Calculations on RbAg2CuS2 in I4/mmm, No. 139 with DFT (PBEsol) (remark: without LO-TO splitting) yield a highest phonon wavenumber at q = 0 (without LO–TO splitting) of 433 1/cm.
Calculations on Cd2SSe in Pmc21 with DFT (PBEsol) (remark: without LO-TO splitting) yield a highest phonon wavenumber at q = 0 (without LO–TO splitting) of 274 1/cm.